formula & symmetry & system & functional & remark & dislocation binding energy with the Fermi level at the middle of the band gap, positive if attractive, defect charge +3 in the bulk and +2 at the dislocation core [eV] & dislocation binding energy of the defect with charge +2, positive if attractive [eV] & dislocation binding energy of the defect with charge +1, positive if attractive [eV] & dislocation binding energy of the defect with charge 0, positive if attractive [eV] \\
\hline
carborundum & F$\bar{4}$3m, #216 & interstitial Si at the Si core of the 90° Shockley partial, Burgers vector 1/6⟨112⟩, line along ⟨110⟩, glide plane (111), core structure: glide set, with the double-period reconstruction, one defect per 12.3 Å of line & r²SCAN & this method missed its lab check in Si; the core shifts or is rebuilt, so it depends on the defects' spacing; an electronic state is unsure & 3.39 & 3.81 & 4.00 & 4.18 \\